crystal  case  method  weight of La-centered 6s orbitals in the relaxed anion's excess-electron orbital [%]  weight of La-centered 5d orbitals in the relaxed anion's excess-electron orbital [%]  share of the attached electron's orbital in the relaxed anion not accounted for by the isolated atoms' occupied shells [%]  RMS orbital radius of the additional electron in the relaxed negative ion [Å]
gaseous La(OH)(OiPr)2  name: hydroxodiisopropoxolanthanum  ωB97M-V//ωB97X-D3(BJ)  47  16  36  3.3